Computed values

substitutional nitrogen (N_O) near the interface in an amorphous HfO2-on-In3GaZn2O8 stack, both layers amorphous, 6.4 Å into the amorphous In3GaZn2O8 from interface 1 | TASK (remark: one site in one model; shallow levels aren't counted; includes a wider rearrangement of the stack) | stable charge with the Fermi level at the VBM of amorphous In3GaZn2O8: 3 e | stable charge with the Fermi level at the CBM of amorphous In3GaZn2O8: -1 e
V_O+NH near the interface of amorphous Al2O3 on amorphous In3GaZn2O8, 0.4 Å into the amorphous In3GaZn2O8 from interface 1 | HSE06 (remark: one site in one model; shallow levels aren't counted; includes a wider rearrangement of the stack) | stable charge with the Fermi level at the VBM of amorphous In3GaZn2O8: 4 e | stable charge with the Fermi level at the CBM of amorphous In3GaZn2O8: 0.00 e